DFT results

1. bare silicon (001) wafer surface, 2×1 reconstructed, reaction SiH2Br2(g) → SiH2Br* + Br* (dissociative adsorption; the two halves go to the two atoms of one dimer) at whichever two nearby dimer atoms give the lowest path (bare Si and bare Si), surface supercell of 2.36 nm²: r2SCAN+rVV10 ΔZPE‡ (transition state minus adsorbed state) -0.01 eV, ZPE(TS) − ZPE(separated reactants) 0.00 eV, ZPE(adsorbed state before reaction) − ZPE(separated reactants) 0.01 eV, ΔE$_{ZPE}$ of the product state, referenced to the separated reactants 0.02 eV
2. α-cristobalite SiO2(101) with 2.4 OSiMe3 and 2.4 OH per nm², etch step (*O)Si(CH3)3 + COF2(g) → (*O)SiF(CH3)2 + CH3(COF)(g) (COF2 replacing CH3), 1.63 nm² cell: r2SCAN+rVV10 (remark: the saddle may be that of another motion) zero-point energy correction to the activation barrier, relative to the adsorbed state 0.00 eV, ΔZPE of the transition state relative to the separated reactants 0.02 eV